PBEsol predicts that BaCo2Sb2 (No. 139) has a density of 7.569 g/cm³, a mean distance to the nearest neighbour of 2.695 Å, a lattice constant a of 4.377 Å, a lattice constant c of 11.42 Å and a mean distance from the Co site to its 4 nearest neighbours of 2.490 Å. MACE-MPA-0 (machine-learned potential) gives Ba2SiGeO6 (No. 225) a formation energy of -2.40 eV per atom.